Calculations on PtCu6 in R-3m (-3% biaxial strain in the (0001) plane, other dimensions held) with r2SCAN meta-GGA yield an avg. NN distance rNN of 2.492 Å, a min. Pt–1NN distance of 2.538 Å and a maximum first-shell bond length around platinum of 2.660 Å. As measured, SnO2 (P42/mnm) has a bulk modulus of 205 GPa. With DFT (PBE), we obtain for rutile stannic oxide in P4₂/mnm a K0 of 171 GPa.